DFT results

With optB86b-vdW, we obtain for AsS₂Sb₂ (C2/m, #12) a formation energy of -0.21 eV per atom.
With r²SCAN+rVV10, we obtain for Li2InBi (Fm-3m) a formation energy of -0.39 eV per atom.